DFT results

In6GaPAs6 [Imm2], neutral Ga-on-As antisite (site 4 of 6), 28-atom cell, from the pure elements | DFT-HSE06 (remark: doubtful: it includes the strain energy of another functional's geometry) | formation energy E_f 2.32 eV
triclinic intermetallic Y3CuAl3 [P-1], Ge_Al center (next to 2 Al), 1 in 12 | N12 | D(E) averaged from about 0.4 eV below to about 0.4 eV above EF 0.814 states/eV per atom
PtTe [R-3m], Nb substituting for Pt, 1 in 14 | optB88-vdW (remark: doubtful: it includes the strain energy of another functional's geometry) | substitutional energy -0.39 eV
monoclinic Cd4Zn2Se5Te [Cm] | DFT-r2SCAN | calculated E_gap 1.10 eV
Mg2Sc6O [Fm-3m] | DFT-HSE06 (remark: doubtful: it includes the strain energy of another functional's geometry) | formation enthalpy -0.67 eV/atom
rhombohedral KBiSeTe(11-20) surface [R3m], 6.6 Å film | GAM | γ_surf 0.31 J m-2
Zr2ZnN [Cmcm] | PET-MAD-S 1.6 (machine-learned potential) (remark: without LO-TO splitting) | maximum zone-center phonon frequency (no LO-TO splitting) 535 cm-1
orthorhombic lithium oxide (LiO2) [Pbca], (001) surface plane, 3.7 Å film | vdW-DF3-opt1 | ionization potential 6.30 eV
monoclinic Ag4CdGe2S7 [Cc] | DFT (LDA) (remark: doubtful: it includes the strain energy of another functional's geometry) | formation enthalpy -0.35 eV/atom
rhombohedral tantalum niobium carbide (TaNb4C5) [R-3m], Ta_Nb (q = 0) center (site 1 of 2), 40-atom cell, from the pure elements | DFT-HSE06 (remark: doubtful: it includes the strain energy of another functional's geometry) | formation energy E_f -0.11 eV
tetragonal cesium rhodium oxide (Cs4RhO4) [I4/m], (100) surface plane, 8.6 Å film | r2SCAN+D3(BJ) (remark: not the ground state) | CBM depth below vacuum 1.05 eV
hexagonal intermetallic AuZn5(10-10) surface [P-62m], 12.4 Å film | DFT-HSE06 | calculated E_gap 0.00 eV
Hf2FeSi2 [C2/m], neutral Hf vacancy (10-fold site), 30-atom cell, from the pure elements | DFT-r2SCAN | formation energy E_f 4.12 eV
monoclinic calcium yttrium hafnium arsenide (Ca3YHf2As6) [C2/m], (010) surface plane, 17.8 Å film | DFT-PBEsol | D(E) averaged from about 0.2 eV below to about 0.2 eV above EF 0.356 states/eV per atom
trigonal Mo4S7Te [P3m1], V_Mo (q = 0) center (site 4 of 4), 36-atom cell, from the pure elements | rVV10 | formation energy E_f 3.17 eV
rhombohedral scandium bismuth sulfide (Sc2BiS) [R-3m] | MACE-MPA-0 (machine-learned potential) | formation enthalpy -1.22 eV/atom
tetragonal Bi2Sb4O8BrCl [I4/mmm] | SG4 | average electron effective mass 0.27 m₀
PtTa2S4Se2 [C2/m], sheet, 1 layer | r2SCAN+SOC | D(E) averaged from about 0.2 eV below to about 0.2 eV above EF 0.150 states/eV per atom
triclinic NaIBr3 [P-1], S_Br center (3-fold site), 1 in 18 | CAM-B3LYP (remark: doubtful) | calculated width of the largest electronic gap close to EF 4.277 eV
tetragonal KMoPO5Cl(100) surface [P4/nmm], 9.7 Å film | DFT-PBEsol | ionization potential 5.02 eV
Fe7Ni3, (100) film, about 13 Å thick ({110} on the underlying cubic axes), with Mn for the outermost Fe | DFT-HSE06 | magnetic moment per atom 2.41 Bohr magnetons per atom
monoclinic sodium mercury fluoride (Na2HgF4) [C2/m], (010) surface plane, 6.8 Å film | DFT-r2SCAN | ionization potential 6.93 eV
monoclinic strontium lanthanum indium telluride (Sr2LaInTe4) [P2/m], I_Te center (next to 2 In, 1 La and 3 Sr), 1 in 16 | DFT-r2SCAN | calculated width of the largest electronic gap close to EF 0.457 eV | calculated occupied-unoccupied gap 0.000 eV
rhombohedral indium gallium aluminum arsenide (In2GaAlAs4) [R3m], Ge_Al center, 1 in 4 | DFT-r2SCAN | unit cell dimension a 4.187 Å | cell parameter along the c axis 40.89 Å | avg. dopant–NN distance (4 neighbors) 2.555 Å | change in average atomic volume 1.011 %
intermetallic Sc2ZnGa, (110) film, about 9 Å thick | DFT-PBEsol | vacuum work function 3.88 eV
HfSnPtS6 [P3m1], neutral Pt-on-Sn antisite, 36-atom cell, from the pure elements | PET-MAD-S 1.6+D3(BJ) (machine-learned potential) | formation energy E_f 0.19 eV
tetragonal intermetallic Y5NiAu4(110) surface [P4/mmm], 7.5 Å film | DFT-HSE06 (remark: doubtful: it includes the strain energy of another functional's geometry) | γ_surf 1.07 J m-2
orthorhombic tantalum niobium molybdenum silicide (TaNb2Mo2Si10) [Fmmm] | MACE-MPA-0 (machine-learned potential) | volume per atom 14.0 Å^3/atom
Pd2Si [P31m], As substituting for Si (site 2 of 2), 1 in 9 | optB86b-vdW | D(E) averaged from about 0.4 eV below to about 0.4 eV above EF 0.206 states/eV per atom
tetragonal intermetallic Co4Pt3(001) surface [I4/mmm], 12.5 Å film | DFT-r2SCAN | magnetic moment per atom 1.27 Bohr magnetons per atom
hexagonal intermetallic Mg7Zn [P-6m2], Mg_Zn (q = 0) center, 48-atom cell | DFT-r2SCAN (remark: doubtful) | D(E) averaged from about 0.4 eV below to about 0.4 eV above EF 0.308 states/eV per atom
monoclinic Ge7Si3C4 [Cm], Ge_Si (q = 0) center (next to 3 Ge and 1 Si), 42-atom cell, from the pure elements | DFT-r2SCAN | formation energy E_f 0.23 eV